{"compound": "bare tetragonal W2N(001), of the β-Mo2N type", "system": "reaction RuO4 → RuO3* + O*, 1.46 nm² cell, gas at 10 Pa", "method": "transition-state theory on rev-vdW-DF2//r²SCAN+rVV10", "remark": "this method missed its lab check on sticking probabilities; a higher saddle may lie on the way; a structure isn't fully relaxed; its electronic state is in doubt; other bonds change too; the product can fall back, so it assumes a further step that takes 1 s; the product is barely a minimum; the saddle may be that of another motion; the slab has a lower form", "log10 of the net rate per site in s⁻¹, ignoring competing reactions (150 °C)": -10.8, "log10 of the net rate per site in s⁻¹, ignoring competing reactions (250 °C)": -8.6, "log10 of the net rate per site in s⁻¹, ignoring competing reactions (350 °C)": -7.0, "log10 of the net rate per site in s⁻¹, ignoring competing reactions (450 °C)": -5.9}
{"compound": "Si(100)-(2×1), with one H on each dimer atom", "system": "reaction Si-H* + MoOF4 → Si-(MoOF4·H)*, 1.18 nm² cell", "method": "rev-vdW-DF2//r²SCAN+rVV10", "remark": "r2SCAN+rVV10 missed its lab check on barriers; an electron probably moves on adsorption", "activation barrier (from the adsorbed state) [eV]": 1.05}
{"compound": "reaction TiCpCl3* → TiCl3* + (Cp)* on Al-terminated Al3Ti(110)", "method": "harmonic transition-state theory on RPBE//rev-vdW-DF2", "remark": "only an estimate, as no saddle converged", "log10 of the forward rate constant in s⁻¹ (200 °C)": 0.1, "log10 of the forward rate constant in s⁻¹ (300 °C)": 2.2, "log10 of the forward rate constant in s⁻¹ (400 °C)": 3.7, "log10 of the backward rate constant in s⁻¹ (300 °C, per site at unit coverages)": 2.5, "log10 of the reaction probability per collision from the gas (300 °C)": -14.2}
{"compound": "Hf(MeCp)2Me(OMe) adsorbed on bare Mo(110)", "system": "coverage 0.65 per nm², intact", "method": "r²SCAN+rVV10", "remark": "this method missed its lab check; partly dissociated, with a bond stretched by over 18%; at best metastable, as a reacted form is lower in r2SCAN+rVV10", "adsorption energy (negative if bound) [eV]": -2.38}
{"compound": "polar dissociation of an isolated B(O)H molecule to BO⁻ and H⁺ by electron impact", "method": "ωB97M-V//ωB97X-D3(BJ)", "remark": "not checked against measurements", "thermochemical threshold energy at 0 K [eV]": 15.64}
{"compound": "orthorhombic Rh8Zn5B4", "space_group": "Cmmm, no. 65", "system": "r2SCAN structure, axes c < a < b", "method": "r²SCAN+SOC + Boltzmann transport with a constant mean free path", "remark": "the same calculation in r2SCAN missed its lab check; so anisotropic that a polycrystal's value can lie far from the mean", "ordinary weak-field Hall coefficient at 295 K (negative if electron-like) (field along a) [×10⁻¹⁰ m³/C]": 3.44, "ordinary weak-field Hall coefficient at 295 K (negative if electron-like) (field along b) [×10⁻¹⁰ m³/C]": 1.44, "ordinary weak-field Hall coefficient at 295 K (negative if electron-like) (field along c) [×10⁻¹⁰ m³/C]": -0.450, "ordinary weak-field Hall coefficient at 295 K (negative if electron-like) (averaged over directions) [×10⁻¹⁰ m³/C]": 1.48}
{"compound": "TiAl", "space_group": "P4/mmm", "system": "S trapped at a vacancy of Ti, S next to 4 Ti and 8 Al, including the vacancy's formation, S taken from S2 gas, removed Ti referred to the pure element", "method": "PBEsol on rescaled r²SCAN geometries", "remark": "not checked against measurements; run without spin, though r2SCAN would give the crystal moments", "solution energy (without zero-point energy) [eV]": -0.97, "solution energy (with zero-point energy from r2SCAN) [eV]": -0.95}
{"compound": "hydroxylated α-Al2O3(0001) (15.3 bridging OH/nm²)", "system": "ordered monolayer of the silanetriol C18H40O3Si (O-H* + R-Si(OH)3 → O-Si(OH)2R* + H2O, R = octadecyl), 5.11 molecules per nm², 1 per cell", "method": "optB88-vdW on rev-vdW-DF2 geometries", "remark": "not checked against measurements; the silanes aren't cross-linked", "reaction energy per molecule (from the uncoated surface and the gas, negative if favourable) [eV]": -2.02}